wurtzite gallium mononitride, Ir(Ga), charge +1, spin 1/2, about Cs symmetry, nucleus: Ir with 4 N at 1.97 to 2.00 Å, part of the defect and with the most spin by HSE06 (remark: transition-metal guests' couplings missed their lab check; much of the isotropic part may be the PAW potential's error; the PAW potential made test molecules' isotropic parts too large; the orbital term is left out, and may be large; the isotropic part lacks core polarization; in a test radical the isotropic part was over 25% off the all-electron value) => smallest-magnitude principal value of the ¹⁹³Ir hyperfine tensor -19.7 MHz, principal ¹⁹³Ir hyperfine coupling constant (second largest in magnitude) -71.1 MHz, principal ¹⁹³Ir hyperfine coupling constant (largest in magnitude) -116 MHz